## Cu2Fe3PdO8 [R-3m]
HSE06 results
theoretical band gap: 0.69 eV

## Na4CeAc3S8 [R-3m]
HSE06 results
theoretical band gap: 3.20 eV

## TlRuCl6 [R-3m]
HSE06 results
theoretical band gap: 1.50 eV

## MgZr5Zn3 [P6_3/mcm]
r2SCAN results
theoretical band gap: 0.00 eV

## C7H6O4S [P2_1/c]
HSE06 results
theoretical band gap: 3.82 eV

## CaPu2Se4 [I-42d]
HSE06 results
theoretical band gap: 2.13 eV

## L12 PdPt3
HSE06 results
theoretical band gap: 0.00 eV

## SrCaSb [I4/mmm]
HSE06 results
theoretical band gap: 0.59 eV